DFT results

CaMg3Au2 (#26) by DFT-r2SCAN → density of electronic states at εF 0.40 per eV per atom
EuOs4B4 (P42/n) by DFT-r2SCAN → density of electronic states at εF 0.64 per eV per atom